Simulation summary

- zincblende Si₀.₅Ge₀.₅, Ni substituting for Si, site fraction 1/27: SevenNet-0 (machine-learned potential) substitution energy E_sub 0.40 eV
- NbMo₂ReS₈ [#25]: r2SCAN meta-GGA density of states N(E) averaged over approximately EF ± 0.4 eV 0.359 states/eV per atom